Simulation summary

Li3PaGe2Se6 in C2/m | DFT (r2SCAN) | electrons per atom (filled shells, Se 4p): 4.6 | band centre from the valence band top (filled shells, Se 4p): -2.45 eV
C14H8Cl2N4O2 in C2/m | r²SCAN+rVV10 | electrons per atom (filled shells, N 2p): 3.7 | band centre from the valence band top (filled shells, N 2p): -3.33 eV | electrons per atom (filled shells, Cl 3p): 5.1 | band centre from the valence band top (filled shells, Cl 3p): -2.65 eV
Ba5Ti2N6 in P-1 | DFT (r2SCAN) | electrons per atom (filled shells, Ba 5p): 5.9 | band centre from the valence band top (filled shells, Ba 5p): -12.34 eV | electrons per atom (filled shells, Ti 3d): 2.5 | band centre from the valence band top (filled shells, Ti 3d): -1.76 eV | electrons per atom (filled shells, N 2p): 4.5 | band centre from the valence band top (filled shells, N 2p): -1.30 eV
C10H20F2N2O2Si2 in P21/c | r²SCAN+rVV10 | electrons per atom (filled shells, C 2p): 3.0 | band centre from the valence band top (filled shells, C 2p): -3.87 eV | electrons per atom (filled shells, O 2p): 4.6 | band centre from the valence band top (filled shells, O 2p): -3.18 eV | electrons per atom (filled shells, F 2p): 5.7 | band centre from the valence band top (filled shells, F 2p): -3.51 eV
Ba7AgSb2O2 in I4/mmm | r²SCAN+rVV10 | electrons per atom (filled shells, Sb 5p): 4.8 | band centre from the Fermi level (filled shells, Sb 5p): -2.21 eV | electrons per atom (filled shells, O 2p): 5.3 | band centre from the Fermi level (filled shells, O 2p): -4.08 eV
Ba2RhPtSn4 in Amm2 | DFT (r2SCAN) | electrons per atom (filled shells, Sn 5s): 1.5 | band centre from the Fermi level (filled shells, Sn 5s): -7.30 eV | electrons per atom (filled shells, Sn 5p): 2.9 | band centre from the Fermi level (filled shells, Sn 5p): -2.79 eV
TbMn6Ge6 in P6/mmm | DFT (r2SCAN) | electrons per atom (filled shells, Tb 5d): 2.5 | band centre from the Fermi level (filled shells, Tb 5d): -3.13 eV | electrons per atom (filled shells, Mn 3d): 5.9 | band centre from the Fermi level (filled shells, Mn 3d): -2.07 eV | electrons per atom (filled shells, Ge 4s): 1.4 | band centre from the Fermi level (filled shells, Ge 4s): -8.95 eV
lithium tartrate in Cc | r²SCAN+rVV10 | electrons per atom (filled shells, H 1s): 0.5 | band centre from the valence band top (filled shells, H 1s): -5.68 eV | electrons per atom (filled shells, C 2p): 2.2 | band centre from the valence band top (filled shells, C 2p): -5.57 eV | electrons per atom (filled shells, O 2p): 4.8 | band centre from the valence band top (filled shells, O 2p): -3.19 eV
C30H28S2 in P-1 | r²SCAN+rVV10 | electrons per atom (filled shells, C 2p): 3.1 | electrons per atom (filled shells, H 1s): 0.7 | band centre from the valence band top (filled shells, H 1s): -5.41 eV | electrons per atom (filled shells, S 3p): 3.9 | band centre from the valence band top (filled shells, S 3p): -4.18 eV
Sr6In2O in Fm-3m | DFT (r2SCAN) | electrons per atom (filled shells, In 5s): 1.7 | band centre from the Fermi level (filled shells, In 5s): -4.83 eV | electrons per atom (filled shells, In 5p): 3.7 | band centre from the Fermi level (filled shells, In 5p): -0.76 eV | electrons per atom (filled shells, O 2p): 5.4 | band centre from the Fermi level (filled shells, O 2p): -4.78 eV
Ca2Zn4Ga3Al in P-4m2 | DFT (r2SCAN) | electrons per atom (filled shells, Al 3p): 2.7 | band centre from the Fermi level (filled shells, Al 3p): -3.15 eV
C6H16N2S4W in P-1 | r²SCAN+rVV10 | electrons per atom (filled shells, C 2p): 3.0 | band centre from the valence band top (filled shells, C 2p): -5.38 eV | electrons per atom (filled shells, S 3p): 4.6 | band centre from the valence band top (filled shells, S 3p): -1.58 eV
Hg2Co2O2(SO4)2·H2O in Pbcm | r²SCAN+U | electrons per atom (filled shells, Hg 5d): 9.7 | band centre from the valence band top (filled shells, Hg 5d): -5.37 eV | electrons per atom (filled shells, Co 3d): 7.2 | band centre from the valence band top (filled shells, Co 3d): -2.27 eV | electrons per atom (filled shells, H 1s): 0.4 | band centre from the valence band top (filled shells, H 1s): -7.96 eV
Ag5InSn2 in I4/mmm | DFT (r2SCAN) | electrons per atom (filled shells, Ag 4d): 9.8 | band centre from the Fermi level (filled shells, Ag 4d): -5.09 eV | electrons per atom (filled shells, In 5s): 1.3 | band centre from the Fermi level (filled shells, In 5s): -5.97 eV | electrons per atom (filled shells, In 5p): 2.3 | band centre from the Fermi level (filled shells, In 5p): -4.13 eV
C4H10BrNO in P21/c | r²SCAN+rVV10 | electrons per atom (filled shells, C 2p): 2.8 | band centre from the valence band top (filled shells, C 2p): -5.49 eV | electrons per atom (filled shells, H 1s): 0.7 | band centre from the valence band top (filled shells, H 1s): -5.68 eV | electrons per atom (filled shells, O 2p): 4.5 | band centre from the valence band top (filled shells, O 2p): -3.82 eV
YPt4Au in F-43m | DFT (r2SCAN) | electrons per atom (filled shells, Y 4d): 2.1 | band centre from the Fermi level (filled shells, Y 4d): -2.94 eV | electrons per atom (filled shells, Pt 5d): 9.0 | band centre from the Fermi level (filled shells, Pt 5d): -3.18 eV | electrons per atom (filled shells, Au 5d): 9.7 | band centre from the Fermi level (filled shells, Au 5d): -3.72 eV